Computed values

surface reaction CH2N* → CH2* + N* on the Si-terminated PtSi(011) surface (axes b < a < c) by harmonic transition-state theory on optB88-vdW//rev-vdW-DF2 (remark: the same calculation in rev-vdW-DF2 missed its lab check on barriers; the surface itself rearranges; a lower minimum than the products' lies just after the saddle; a much lower path may exist) → log10 of the reverse rate constant in s⁻¹ at 300 °C, per site at unit coverages 4.6
W(110) (clean surface), reaction [C2H3O2]* + Mo(cht)(CO)3 → [C2H3O2]Mo(cht)(CO)2* + CO (Mo(cht)(CO)3 = tricarbonyl(cycloheptatriene)molybdenum) at a full inhibitor layer of acetic acid (bound by AcOH → C2H3O2* + ½ H2; 7.4 per nm²), surface cell area 1.48 nm² by r2SCAN+rVV10 (remark: not checked against measurements; an unconfirmed saddle) → apparent activation energy relative to the separated reactants 1.19 eV, surface reaction barrier starting from the adsorbed state 1.86 eV